{"compound": "amorphous oxide with a metal composition of In:Ga:Zn = 2:1:3", "system": "O atom (bonded to 3 In and 1 Zn; 3.04 Å from the defect) at an O vacancy holding two H (charge 0; as two H on metals; the missing O was bonded to 2 In and 2 Zn; nearest metals In at 2.2 Å, In at 2.2 Å, Zn at 2.4 Å, Zn at 3.1 Å and Zn at 3.1 Å)", "method": "HSE06 on r²SCAN geometries", "remark": "such values missed their lab check; a learned potential made the glass", "nuclear quadrupole coupling constant C_Q of ¹⁷O [MHz]": 2.31}
{"compound": "amorphous In-Zn oxide (In:Zn = 1:3)", "system": "O atom (bonded to 1 In and 2 Zn; to 2 In and 2 Zn without the defect; 3.05 Å from the defect) at an O vacancy (charge 0; the missing O was bonded to 3 In and 1 Zn; nearest metals In at 1.8 Å, In at 2.0 Å, Zn at 2.5 Å, In at 2.7 Å and In at 3.5 Å)", "method": "LAK on r²SCAN geometries", "remark": "such values missed their lab check; a learned potential made the glass; it may ionize in a larger cell", "nuclear quadrupole coupling constant C_Q of ¹⁷O [MHz]": -3.98}
{"compound": "a-Ga-Zn-O (cation ratio Ga:Zn = 5:1)", "system": "O atom (neighbours Ga at 1.86 Å (which has 4 O), Ga at 1.89 Å (4 O), Ga at 1.93 Å (5 O); 2.45 Å from the defect) at interstitial H (charge -1; as H on metal; nearest metals Ga at 1.7 Å, Ga at 1.8 Å, Ga at 2.8 Å, Ga at 3.0 Å and Ga at 3.6 Å)", "method": "r2SCAN", "remark": "such values missed their lab check; a learned potential made the glass; usually not the lowest form at this charge; includes a lasting rearrangement of the glass", "nuclear quadrupole coupling constant C_Q of ¹⁷O [MHz]": 5.95, "quadrupolar asymmetry": 0.35}
{"compound": "amorphous oxide with a metal composition of In:Ga:Zn = 2:1:2", "system": "O atom (bonded to 2 Ga and 1 Zn; 1.61 Å from the defect) at interstitial H (charge +1; as a hydroxyl; nearest metals Zn at 2.4 Å, Zn at 2.4 Å, In at 2.5 Å, In at 2.6 Å and Ga at 2.7 Å)", "method": "LAK on r²SCAN geometries", "remark": "such values missed their lab check; a learned potential made the glass", "nuclear quadrupole coupling constant C_Q of ¹⁷O [MHz]": 4.72}
{"compound": "a-In-Ga-O (cation ratio In:Ga = 3:1)", "system": "O atom (bonded to 3 In and 1 Ga at 1.93 to 2.46 Å), defect-free, melt-quenched sample 6", "method": "LAK on r²SCAN geometries", "remark": "such values missed their lab check; a learned potential made the glass; the sign means little, as η is near 1", "nuclear quadrupole coupling constant C_Q of ¹⁷O [MHz]": -2.88}
{"compound": "amorphous In-Ga-Zn oxide (In:Ga:Zn = 1:3:2)", "system": "O atom (bonded to 3 Ga; 2.09 Å from the defect) at an O vacancy with one H 3.9 Å away (charge -1; as H on metal; the missing O was bonded to 1 Ga and 3 Zn; the metals nearest to the vacant site are Ga at 1.6 Å, Zn at 1.6 Å, Ga at 2.0 Å, Ga at 3.2 Å and Ga at 3.3 Å)", "method": "LAK on r²SCAN geometries", "remark": "such values missed their lab check; a learned potential made the glass; it may ionize in a larger cell; metals trap two of the electrons, and in HSE06 such forms are almost never as stable as charge +1", "nuclear quadrupole coupling constant C_Q of ¹⁷O [MHz]": 4.78}
{"compound": "a-Ga-Zn-O (cation ratio Ga:Zn = 2:1)", "system": "O atom (bonded to 2 Ga and 2 Zn; to 1 Ga and 2 Zn without the defect; 3.29 Å from the defect) at an O vacancy holding one H (charge -1; as H on metal; the missing O was bonded to 3 Ga; nearest metals Ga at 1.2 Å, Ga at 1.8 Å, Ga at 2.8 Å, Ga at 2.9 Å and Zn at 3.5 Å)", "method": "r2SCAN", "remark": "such values missed their lab check; a learned potential made the glass; metals trap two of the electrons; the sign means little, as η is near 1", "nuclear quadrupole coupling constant C_Q of ¹⁷O [MHz]": -1.85, "quadrupolar asymmetry": 0.99}
{"compound": "a-Ga-Zn-O (cation ratio Ga:Zn = 1:1)", "system": "O atom (bonded to 1 Ga and 3 Zn; 3.86 Å from the defect) at an O vacancy holding one H (charge -1; as H on metal; the missing O was bonded to 2 Ga and 2 Zn; nearest metals Ga at 1.1 Å, Ga at 1.7 Å, Zn at 2.3 Å, Zn at 2.4 Å and Zn at 3.5 Å)", "method": "r2SCAN", "remark": "such values missed their lab check; a learned potential made the glass; metals trap two of the electrons", "nuclear quadrupole coupling constant C_Q of ¹⁷O [MHz]": 4.32, "quadrupolar asymmetry": 0.46}
{"compound": "a-In-Ga-O (cation ratio In:Ga = 1:5)", "system": "O atom (bonded to 1 In and 2 Ga at 1.81 to 2.22 Å), defect-free, melt-quenched sample 6", "method": "r²SCAN with semicore states", "remark": "such values missed their lab check; a learned potential made the glass", "nuclear quadrupole coupling constant C_Q of ¹⁷O [MHz]": 5.20}
{"compound": "a-In-Ga-O (cation ratio In:Ga = 1:2)", "system": "O atom (bonded to 1 In and 2 Ga at 1.86 to 2.20 Å), defect-free, melt-quenched sample 8", "method": "r²SCAN with semicore states", "remark": "such values missed their lab check; a learned potential made the glass", "nuclear quadrupole coupling constant C_Q of ¹⁷O [MHz]": 2.90}
{"compound": "amorphous In-Ga oxide (In:Ga = 1:1)", "system": "O atom (bonded to 2 In and 1 Ga at 1.95 to 2.18 Å), defect-free, quenched sample 5", "method": "LAK on r²SCAN geometries", "remark": "such values missed their lab check; a learned potential made the glass", "nuclear quadrupole coupling constant C_Q of ¹⁷O [MHz]": 1.73}
{"compound": "amorphous oxide with a metal composition of In:Ga:Zn = 10:1:1", "system": "O atom (of a hydroxyl; neighbours Zn at 1.93 Å (which has 5 O), In at 2.08 Å (6 O); H at 0.996 Å; 1.0 Å from the defect) at interstitial H (charge +1; as a hydroxyl; nearest metals In at 2.6 Å, In at 2.6 Å, Zn at 2.7 Å, In at 2.8 Å and In at 3.3 Å)", "method": "LAK on r²SCAN geometries", "remark": "such values missed their lab check; a learned potential made the glass; the sign means little, as η is near 1", "nuclear quadrupole coupling constant C_Q of ¹⁷O [MHz]": -4.07, "quadrupolar asymmetry": 0.89}
{"compound": "a-In-Zn-O (cation ratio In:Zn = 5:1)", "system": "O atom (bonded to 2 In and 1 Zn; 2.78 Å from the defect) at an O vacancy holding one H (charge -1; as H on metal; the missing O was bonded to 3 In; nearest metals In at 1.9 Å, In at 2.0 Å, In at 3.4 Å, In at 3.5 Å and Zn at 3.5 Å)", "method": "r2SCAN", "remark": "such values missed their lab check; a learned potential made the glass; it may ionize in a larger cell; metals trap two of the electrons, and in HSE06 such forms are almost never as stable as charge +1", "nuclear quadrupole coupling constant C_Q of ¹⁷O [MHz]": 4.47, "quadrupolar asymmetry": 0.31}
{"compound": "amorphous In-Ga-Zn oxide (In:Ga:Zn = 2:3:1)", "system": "O atom (bonded to 3 In and 1 Ga; 2.72 Å from the defect) at interstitial H (charge +1; as a hydroxyl; nearest metals Ga at 2.5 Å, Zn at 2.6 Å, Zn at 2.8 Å, In at 2.9 Å and In at 2.9 Å)", "method": "LAK on r²SCAN geometries", "remark": "such values missed their lab check; a learned potential made the glass", "nuclear quadrupole coupling constant C_Q of ¹⁷O [MHz]": 0.64}
{"compound": "a-In-Zn-O (cation ratio In:Zn = 1:1)", "system": "O atom (bonded to 1 In and 3 Zn; to 1 In and 2 Zn without the defect; 3.19 Å from the defect) at interstitial H (charge +1; as a hydroxyl; nearest metals Zn at 2.5 Å, Zn at 2.6 Å, Zn at 2.6 Å, In at 2.6 Å and In at 2.8 Å)", "method": "HSE06 on r²SCAN geometries", "remark": "such values missed their lab check; a learned potential made the glass; the sign means little, as η is near 1", "nuclear quadrupole coupling constant C_Q of ¹⁷O [MHz]": -3.90}
{"compound": "amorphous In-Zn oxide (In:Zn = 1:2)", "system": "O atom (bonded to 1 In and 3 Zn; 3.13 Å from the defect) at interstitial H (charge -1; as H on metal; nearest metals Zn at 1.9 Å, In at 1.9 Å, Zn at 1.9 Å, Zn at 3.2 Å and Zn at 3.2 Å)", "method": "r2SCAN", "remark": "such values missed their lab check; a learned potential made the glass; usually not the lowest form at this charge; includes a lasting rearrangement of the glass; the sign means little, as η is near 1", "nuclear quadrupole coupling constant C_Q of ¹⁷O [MHz]": -2.75, "quadrupolar asymmetry": 0.91}
{"compound": "amorphous In2O3", "system": "O atom (bonded to 4 In; 3.51 Å from the defect) at interstitial H (charge +1; as a hydroxyl; nearest metals In at 2.6 Å, In at 2.7 Å, In at 2.7 Å, In at 2.9 Å and In at 2.9 Å)", "method": "LAK on r²SCAN geometries", "remark": "such values missed their lab check; a learned potential made the glass", "nuclear quadrupole coupling constant C_Q of ¹⁷O [MHz]": 2.82}
{"compound": "low-density a-InGaZnO₄ (ρ = 5.24 g/cm³)", "system": "O atom (bonded to 1 In, 1 Ga and 1 Zn; 2.75 Å from the defect) at interstitial H (charge +1; as a hydroxyl; nearest metals Zn at 2.4 Å, Zn at 2.4 Å, Zn at 2.7 Å, In at 2.8 Å and Ga at 2.9 Å)", "method": "LAK on r²SCAN geometries", "remark": "such values missed their lab check; a learned potential made the glass; includes a lasting rearrangement of the glass", "nuclear quadrupole coupling constant C_Q of ¹⁷O [MHz]": 4.60}
{"compound": "a-In-Zn-O (cation ratio In:Zn = 2:1)", "system": "O atom (bonded to 3 In; 2.92 Å from the defect) at interstitial H (charge -1; as a hydroxyl; nearest metals Zn at 2.4 Å, In at 2.5 Å, Zn at 2.6 Å, In at 2.8 Å and In at 3.1 Å)", "method": "HSE06 on r²SCAN geometries", "remark": "such values missed their lab check; a learned potential made the glass; metals trap two of the electrons, and in HSE06 such forms are almost never as stable as charge +1; includes a lasting rearrangement of the glass; the sign means little, as η is near 1", "nuclear quadrupole coupling constant C_Q of ¹⁷O [MHz]": 3.92}
{"compound": "a-Ga-Zn-O (cation ratio Ga:Zn = 1:2)", "system": "O atom (bonded to 4 Zn; 3.51 Å from the defect) at an O vacancy (charge +2; the missing O was bonded to 2 Ga and 1 Zn; nearest metals Zn at 2.8 Å, Ga at 2.9 Å, Ga at 3.0 Å, Zn at 3.0 Å and Ga at 3.3 Å)", "method": "LAK on r²SCAN geometries", "remark": "such values missed their lab check; a learned potential made the glass; includes a lasting rearrangement of the glass; the sign means little, as η is near 1", "nuclear quadrupole coupling constant C_Q of ¹⁷O [MHz]": 2.57}
{"compound": "amorphous oxide with a metal composition of In:Ga:Zn = 2:1:1", "system": "O atom (bonded to 1 Ga and 2 Zn; to 2 Ga and 2 Zn without the defect; 2.79 Å from the defect) at an O vacancy (charge 0; the missing O was bonded to 1 In, 2 Ga and 1 Zn; nearest metals Ga at 1.6 Å, Ga at 1.6 Å, In at 2.2 Å, Zn at 2.4 Å and In at 3.7 Å)", "method": "r2SCAN", "remark": "such values missed their lab check; a learned potential made the glass", "nuclear quadrupole coupling constant C_Q of ¹⁷O [MHz]": -3.57, "quadrupolar asymmetry": 0.34}
{"compound": "amorphous In-Ga-Zn oxide (In:Ga:Zn = 1:4:1)", "system": "O atom (bonded to 3 Ga; 2.69 Å from the defect) at an O vacancy holding one H (charge -1; as H on metal; the missing O was bonded to 1 In and 2 Ga; nearest metals In at 1.7 Å, Ga at 1.9 Å, Ga at 1.9 Å, Ga at 3.2 Å and Ga at 3.6 Å)", "method": "HSE06 on r²SCAN geometries", "remark": "such values missed their lab check; a learned potential made the glass; metals trap two of the electrons, and in HSE06 such forms are almost never as stable as charge +1", "nuclear quadrupole coupling constant C_Q of ¹⁷O [MHz]": 5.95}
{"compound": "amorphous oxide with a metal composition of In:Ga:Zn = 5:1:3", "system": "O atom (bonded to 3 In and 1 Zn; 3.59 Å from the defect) at interstitial H (charge -1; as a hydroxyl; nearest metals In at 2.5 Å, In at 2.5 Å, Zn at 2.5 Å, In at 2.6 Å and In at 2.7 Å)", "method": "HSE06 on r²SCAN geometries", "remark": "such values missed their lab check; a learned potential made the glass; it may ionize in a larger cell; metals trap two of the electrons, and in HSE06 such forms are almost never as stable as charge +1; includes a lasting rearrangement of the glass", "nuclear quadrupole coupling constant C_Q of ¹⁷O [MHz]": -2.58}
{"compound": "a-Ga-Zn-O (cation ratio Ga:Zn = 1:5)", "system": "O atom (bonded to 1 Ga and 3 Zn at 1.91 to 2.04 Å), defect-free, melt-quenched sample 4", "method": "r²SCAN with semicore states", "remark": "such values missed their lab check; a learned potential made the glass", "nuclear quadrupole coupling constant C_Q of ¹⁷O [MHz]": 1.45}
{"compound": "amorphous In-Ga-Zn oxide (In:Ga:Zn = 5:1:6)", "system": "O atom (neighbours Zn at 1.92 Å (which has 3 O), Zn at 1.94 Å (4 O), Zn at 2.00 Å (4 O), In at 2.10 Å (5 O); 3.43 Å from the defect) at interstitial H (charge -1; as H on metal; nearest metals Zn at 1.6 Å, Zn at 1.9 Å, In at 2.0 Å, Zn at 2.2 Å and In at 3.4 Å)", "method": "HSE06 on r²SCAN geometries", "remark": "such values missed their lab check; a learned potential made the glass; usually not the lowest form at this charge", "nuclear quadrupole coupling constant C_Q of ¹⁷O [MHz]": -2.61, "quadrupolar asymmetry": 0.68}
{"compound": "amorphous In-Ga-Zn oxide (In:Ga:Zn = 3:2:1)", "system": "O atom (bonded to 3 In; 3.08 Å from the defect) at interstitial H (charge -1; as a hydroxyl; nearest metals Ga at 2.4 Å, In at 2.5 Å, In at 2.8 Å, In at 3.0 Å and In at 3.6 Å)", "method": "LAK on r²SCAN geometries", "remark": "such values missed their lab check; a learned potential made the glass; it may ionize in a larger cell; metals trap two of the electrons, and in HSE06 such forms are almost never as stable as charge +1", "nuclear quadrupole coupling constant C_Q of ¹⁷O [MHz]": 4.29}
{"compound": "a-Ga₂O₃", "system": "O atom (bonded to 3 Ga at 1.83 to 2.01 Å) (the 5th highest in coupling of 5 such), defect-free, melt-quenched sample 6", "method": "r²SCAN with semicore states", "remark": "such values missed their lab check; a learned potential made the glass", "nuclear quadrupole coupling constant C_Q of ¹⁷O [MHz]": 4.60}
{"compound": "amorphous oxide with a metal composition of In:Ga:Zn = 3:1:1", "system": "O atom (neighbours In at 2.09 Å (which has 5 O), In at 2.14 Å (5 O), Zn at 2.21 Å (4 O), In at 2.21 Å (5 O); 2.48 Å from the defect) at an O vacancy with one H 2.9 Å away (charge -1; as H on metal; the missing O was bonded to 2 In, 1 Ga and 1 Zn; the metals nearest to the vacant site are Ga at 1.4 Å, In at 2.0 Å, In at 2.2 Å, Zn at 2.4 Å and Ga at 3.2 Å)", "method": "r2SCAN", "remark": "such values missed their lab check; a learned potential made the glass; the structure isn't a minimum in HSE06; it may ionize in a larger cell; metals trap two of the electrons, and in HSE06 such forms are almost never as stable as charge +1", "nuclear quadrupole coupling constant C_Q of ¹⁷O [MHz]": 3.19, "quadrupolar asymmetry": 0.56}
{"compound": "a-In-Ga-O (cation ratio In:Ga = 2:1)", "system": "O atom (bonded to 3 In and 1 Ga at 1.90 to 2.36 Å), defect-free, melt-quenched sample 3", "method": "LAK on r²SCAN geometries", "remark": "such values missed their lab check; a learned potential made the glass", "nuclear quadrupole coupling constant C_Q of ¹⁷O [MHz]": -1.46}
{"compound": "a-In-Zn-O (cation ratio In:Zn = 1:5)", "system": "O atom (bonded to 4 Zn at 1.94 to 2.00 Å) (the 2nd highest in coupling of 3 such), defect-free, melt-quenched sample 3", "method": "LAK on r²SCAN geometries", "remark": "such values missed their lab check; a learned potential made the glass; the sign means little, as η is near 1", "nuclear quadrupole coupling constant C_Q of ¹⁷O [MHz]": 1.51}
{"compound": "amorphous In-Ga-Zn oxide (In:Ga:Zn = 4:2:3)", "system": "O atom (bonded to 2 In, 1 Ga and 1 Zn; 2.90 Å from the defect) at an O vacancy holding one H (charge -1; as H on metal; the missing O was bonded to 1 In, 1 Ga and 2 Zn; nearest metals Ga at 1.7 Å, Zn at 1.9 Å, Zn at 1.9 Å, In at 2.6 Å and Ga at 3.2 Å)", "method": "LAK on r²SCAN geometries", "remark": "such values missed their lab check; a learned potential made the glass; metals trap two of the electrons, and in HSE06 such forms are almost never as stable as charge +1", "nuclear quadrupole coupling constant C_Q of ¹⁷O [MHz]": -2.06}